Task: estimate the HSE06 result for the (001) surface of RhPt2Bi4 (C2/m) (18.2 Å film).
Answer: D(E) averaged from about 0.2 eV below to about 0.2 eV above E_F 0.406 states/eV per atom

Q: What does r2SCAN give for the (010) surface of W₃Mo₂Ni (Amm2) (6.4-Å-thick slab)?
A: The D(E) averaged from about 0.2 eV below to about 0.2 eV above E_F is 0.742 states/eV per atom.

Task: estimate the r2SCAN result for the (001) surface of ScMn₄P₂ (P4₂/mnm) (9.1-Å-thick slab) (remark: doubtful).
Answer: D(E) averaged from about 0.2 eV below to about 0.2 eV above E_F 0.787 states/eV per atom

Task: estimate the HSE06 result for the (101̄0) surface of HfPdIn (P6̄2m) (19.7-Å-thick slab).
Answer: D(E) averaged from about 0.2 eV below to about 0.2 eV above E_F 0.372 states/eV per atom

Q: What does PBEsol give for the (100) surface of UCoAs₂ (P4/nmm) (5.9-Å-thick slab)?
A: The D(E) averaged from about 0.2 eV below to about 0.2 eV above E_F is 1.806 states/eV per atom, the near-E_F spin polarization is 59.09 % and the highest spin moment of any atom is 1.685 μB.

Q: What does r2SCAN give for the (010) surface of Ca₆Zn₅Ga (Cmmm) (15.3-Å-thick slab)?
A: The D(E) averaged from about 0.2 eV below to about 0.2 eV above E_F is 0.683 states/eV per atom.

Task: estimate the PBEsol result for the (100) surface of YRh₃P (I4mm) (5.9-Å-thick slab).
Answer: D(E) averaged from about 0.2 eV below to about 0.2 eV above E_F 0.649 states/eV per atom

Q: What does HSE06 give for the (110) surface of Mn₂AlSi (P4/mmm) (4.1-Å-thick slab)?
A: The D(E) averaged from about 0.2 eV below to about 0.2 eV above E_F is 0.424 states/eV per atom, the near-E_F spin polarization is -35.75 % and the highest spin moment of any atom is 3.836 μB.

Q: What does HISS give for a thin (110)-oriented layer of CaZnIn₄ (thickness: approx. 13 Å, indexing: ordered cell)?
A: The D(E) averaged from about 0.2 eV below to about 0.2 eV above E_F is 0.317 states/eV per atom.

Task: estimate the HISS result for the (001) surface of AgInSn₃ (C2/m) (17.4-Å-thick slab).
Answer: D(E) averaged from about 0.2 eV below to about 0.2 eV above E_F 0.371 states/eV per atom

Task: estimate the r2SCAN result for Ni₃Cu (R3̄m).
Answer: D(E) averaged from about 0.2 eV below to about 0.2 eV above E_F 1.068 states/eV per atom, mean Fermi velocity ⟨v_F⟩ 3.058 10⁵ m/s, near-E_F spin polarization -71.88 % and highest spin moment of any atom 0.759 μB

Task: estimate the r2SCAN result for Y₆GaSb₂ (P6̄2m).
Answer: D(E) averaged from about 0.2 eV below to about 0.2 eV above E_F 1.395 states/eV per atom